{"formula": "LuYCo2C2", "sg": "Pmmm", "xc": "DFT (r2SCAN)", "maximum local magnetic moment [Bohr magnetons]": 1.34, "volume magnetization μ_0M [T]": 0.00, "absolute DOS spin polarization at E_F [%]": 0.00, "energy gain of the FM state over the most stable alternative spin configuration [meV per magnetic atom]": -52}
{"formula": "Fe3ScO6", "sg": "C2/c", "xc": "hybrid DFT (HSE06)", "maximum local magnetic moment [Bohr magnetons]": 3.97, "volume magnetization μ_0M [T]": 0.00, "energy gain of the FM state over the most stable alternative spin configuration [meV per magnetic atom]": -214}
{"formula": "Mg3VO4", "sg": "Cmmm", "xc": "DFT (r2SCAN)", "maximum local magnetic moment [Bohr magnetons]": 2.09, "volume magnetization μ_0M [T]": 0.00, "energy gain of the FM state over the most stable alternative spin configuration [meV per magnetic atom]": -321}
{"formula": "CrNbRuSe6", "sg": "P-1", "xc": "r2SCAN+rVV10", "remark": "the magnetic order is undecided", "maximum local magnetic moment [Bohr magnetons]": 2.67, "volume magnetization μ_0M [T]": 0.00, "absolute DOS spin polarization at E_F [%]": 0.00, "energy gain of the FM state over the most stable alternative spin configuration [meV per magnetic atom]": -3}